Simulation summary

## Cu3Rh in I4/mmm
r²SCAN results
lattice parameter a: 3.683 Å
length of lattice vector c: 7.163 Å
ρ_calc: 10.03 g/cm3
mean NN distance: 2.569 Å
shortest interatomic distance: 2.569 Å